At the r²SCAN level, substitutional Ge on the Si site at the Si core of a Lomer dislocation in SiC (silicon carbide) in F-43m, no. 216 (Burgers vector 1/2⟨110⟩, line along ⟨110⟩, glide plane (001), core structure: 5/7 ring, one defect per 12.3 Å of line) (remark: this method missed its lab check in Si; the crystal between the cell's cores is strongly sheared) shows a binding energy to the dislocation in charge state 0 (positive = attractive) of 0.44 eV.
At the dielectric-dependent r²SCAN hybrid on r²SCAN geometries level, interstitial V at the perfect screw dislocation in Si in Fd-3m (Burgers vector 1/2⟨110⟩, line along ⟨110⟩, core structure: glide set, reconstructed with a double period, one defect per 15.4 Å of line) (remark: the same calculation in r2SCAN missed its lab check; the clean core has a lower form, which was corrected for) shows a binding energy to the dislocation in charge state +1 (positive = attractive) of 0.44 eV.